{"compound": "Cu2CdSiSe4", "space_group": "Pmn21", "method": "r2SCAN+rVV10", "density [g/cm³]": 5.48, "energy above competing phases [meV/atom]": -1, "cohesive energy [eV/atom]": 3.60}
{"compound": "monoclinic Na5SbO5", "space_group": "C2/m", "method": "r²SCAN", "density [g/cm³]": 3.69, "energy above competing phases [meV/atom]": 11, "cohesive energy [eV/atom]": 3.71}
{"compound": "tetragonal HfCd", "space_group": "P4/nmm", "method": "r2SCAN+rVV10", "density [g/cm³]": 11.55, "energy above competing phases [meV/atom]": -12, "cohesive energy [eV/atom]": 4.13, "states at Fermi level [per eV per atom]": 0.51}
{"compound": "trigonal Ga4V2O9", "space_group": "P-3c1", "method": "r2SCAN+U", "density [g/cm³]": 5.89, "energy above competing phases [meV/atom]": 41}
{"compound": "monoclinic Zr2SeS2", "space_group": "C2/m", "method": "r²SCAN", "density [g/cm³]": 5.03, "energy above competing phases [meV/atom]": 11, "cohesive energy [eV/atom]": 5.73, "states at Fermi level [per eV per atom]": 0.47}
{"compound": "hexagonal NbMoSe4", "space_group": "P-6m2", "method": "rev-vdW-DF2", "density [g/cm³]": 6.66, "energy above competing phases [meV/atom]": 14, "states at Fermi level [per eV per atom]": 0.49}
{"compound": "tetragonal Hg4Te3S", "space_group": "I-42m", "method": "r²SCAN", "density [g/cm³]": 7.67, "energy above competing phases [meV/atom]": 22, "cohesive energy [eV/atom]": 1.64, "states at Fermi level [per eV per atom]": 0.01}
{"compound": "tetragonal Ag2CuSbSe4", "space_group": "I-42m", "method": "r²SCAN", "density [g/cm³]": 5.78, "energy above competing phases [meV/atom]": 36, "cohesive energy [eV/atom]": 2.95, "states at Fermi level [per eV per atom]": 0.11}
{"compound": "monoclinic Ba2CaCoCr2F14", "space_group": "C2/c", "method": "r2SCAN+U", "density [g/cm³]": 4.58, "energy above competing phases [meV/atom]": -2}
{"compound": "rhombohedral zinc silicate", "space_group": "R-3", "method": "r²SCAN", "density [g/cm³]": 4.26, "energy above competing phases [meV/atom]": -33, "cohesive energy [eV/atom]": 4.97, "lab value": "density = 4 g/cm³ (willemite, specific gravity of mineral)"}
{"compound": "rhombohedral Y4P3S", "space_group": "R-3m", "method": "r2SCAN+rVV10", "density [g/cm³]": 4.47, "energy above competing phases [meV/atom]": 17, "cohesive energy [eV/atom]": 5.93, "states at Fermi level [per eV per atom]": 0.20}
{"compound": "tetragonal Ti3Re2Pd", "space_group": "P4/mmm", "method": "r²SCAN", "density [g/cm³]": 11.32, "energy above competing phases [meV/atom]": -13, "cohesive energy [eV/atom]": 6.10, "states at Fermi level [per eV per atom]": 0.38}
{"compound": "orthorhombic ScRu2B3", "space_group": "Cmcm", "method": "r²SCAN", "density [g/cm³]": 7.35, "energy above competing phases [meV/atom]": 13, "cohesive energy [eV/atom]": 6.54, "states at Fermi level [per eV per atom]": 0.25}
{"compound": "orthorhombic Ba2SrIr", "space_group": "Cmcm", "method": "r2SCAN+rVV10", "density [g/cm³]": 5.87, "energy above competing phases [meV/atom]": 54, "cohesive energy [eV/atom]": 3.63, "states at Fermi level [per eV per atom]": 0.63}
{"compound": "orthorhombic TiRuO4", "space_group": "Cmmm", "method": "r²SCAN", "density [g/cm³]": 5.59, "energy above competing phases [meV/atom]": 62, "cohesive energy [eV/atom]": 5.92, "states at Fermi level [per eV per atom]": 0.10}
{"compound": "monoclinic Ga5P3Te3", "space_group": "Cm", "method": "r²SCAN", "density [g/cm³]": 5.00, "energy above competing phases [meV/atom]": 86, "cohesive energy [eV/atom]": 3.22}
{"compound": "rhombohedral lanthanum iron borate", "space_group": "R32", "method": "r2SCAN+U", "density [g/cm³]": 4.36, "energy above competing phases [meV/atom]": 15}
{"compound": "monoclinic Cu2GeTe2Se", "space_group": "Cc", "method": "r²SCAN", "density [g/cm³]": 5.90, "energy above competing phases [meV/atom]": 38, "cohesive energy [eV/atom]": 3.27}
{"compound": "DyTcFe", "space_group": "Imma", "method": "r²SCAN", "density [g/cm³]": 10.03, "energy above competing phases [meV/atom]": 14, "states at Fermi level [per eV per atom]": 0.76}
{"compound": "tetragonal W3Si4", "space_group": "I4/mmm", "method": "r²SCAN", "density [g/cm³]": 11.46, "energy above competing phases [meV/atom]": -3, "cohesive energy [eV/atom]": 6.35, "states at Fermi level [per eV per atom]": 0.15}
{"compound": "hexagonal YNb6Sn6", "space_group": "P6/mmm", "method": "r²SCAN", "density [g/cm³]": 8.11, "energy above competing phases [meV/atom]": -21, "cohesive energy [eV/atom]": 5.15, "states at Fermi level [per eV per atom]": 0.17}
{"compound": "monoclinic InAsSe", "space_group": "Pm", "method": "r2SCAN+rVV10", "density [g/cm³]": 4.89, "energy above competing phases [meV/atom]": 71, "cohesive energy [eV/atom]": 3.19}
{"compound": "monoclinic Ca4GeN4", "space_group": "C2/c", "method": "r²SCAN", "density [g/cm³]": 3.45, "energy above competing phases [meV/atom]": 80, "cohesive energy [eV/atom]": 4.40}
{"compound": "orthorhombic K3In4Bi4", "space_group": "Immm", "method": "r2SCAN+rVV10", "density [g/cm³]": 6.22, "energy above competing phases [meV/atom]": 39, "cohesive energy [eV/atom]": 2.45, "states at Fermi level [per eV per atom]": 0.25}
{"compound": "GaS2", "space_group": "P-1", "method": "r²SCAN", "density [g/cm³]": 3.12, "energy above competing phases [meV/atom]": 116, "cohesive energy [eV/atom]": 3.48}
{"compound": "rhombohedral Ca2NiSi", "space_group": "R3m", "method": "r²SCAN", "density [g/cm³]": 2.63, "energy above competing phases [meV/atom]": 17, "cohesive energy [eV/atom]": 3.84, "states at Fermi level [per eV per atom]": 0.60}
{"compound": "monoclinic (CH7N4)2(C3H2N8)", "space_group": "P21", "method": "r²SCAN", "density [g/cm³]": 1.50, "energy above competing phases [meV/atom]": 174, "cohesive energy [eV/atom]": 4.15}
{"compound": "monoclinic AuAsS", "space_group": "P21/m", "method": "rev-vdW-DF2", "density [g/cm³]": 7.37, "energy above competing phases [meV/atom]": 104}
{"compound": "orthorhombic CsCu2TaSe4", "space_group": "Ama2", "method": "r²SCAN", "density [g/cm³]": 5.55, "energy above competing phases [meV/atom]": -19, "cohesive energy [eV/atom]": 4.23}
{"compound": "monoclinic CuBTeS", "space_group": "Cc", "method": "r²SCAN", "density [g/cm³]": 5.53, "energy above competing phases [meV/atom]": 181, "cohesive energy [eV/atom]": 3.93}
{"compound": "orthorhombic Te2SO7", "space_group": "Pmn21", "method": "r2SCAN+rVV10", "density [g/cm³]": 4.65, "energy above competing phases [meV/atom]": -45, "cohesive energy [eV/atom]": 4.07, "lab value": "density = 4.61 g/cm³ (calculated from X-ray cell)"}
{"compound": "Sc3Co2Ge3", "space_group": "Cmcm", "method": "r²SCAN", "density [g/cm³]": 5.93, "energy above competing phases [meV/atom]": 13, "cohesive energy [eV/atom]": 4.86, "states at Fermi level [per eV per atom]": 0.35}